Ni2Ga2Pb (P-3m1)
functional: HSE06
remark: without LO-TO splitting
highest optical phonon frequency at Γ: 249 1/cm

SnB₂O₃Br₂ (P31m)
functional: r2SCAN+rVV10
remark: without LO-TO splitting
highest optical phonon frequency at Γ: 1135 1/cm